Computed values

Within DFT (PBEsol), MoSiC$_2$ in P3m1, #156 is found to have a volume of 11 Å³/atom.
Within DFT (PBEsol), TaNiAl$_2$ in I4/mmm, #139 (external pressure of 4.5 GPa) is found to have a N(E) within ~0.2 eV of E$_F$ of 0.771 states/eV per atom and a Fermi-surface average of v$_F$ of 2.779 10⁵ m/s.
Within SCAN, beta-SiC (ε_[001] = -1%, uniaxial) is found to have a wavenumber of the lowest-lying optical phonon at the Brillouin zone centre (negative if imaginary) of 791.1 cm⁻¹.
Cu$_2$Cd$_2$N in P4/mmm, #123 (external pressure of 1.5 GPa) was studied in AM05, where its N(E) within ~0.2 eV of E$_F$ equals 0.351 states/eV per atom.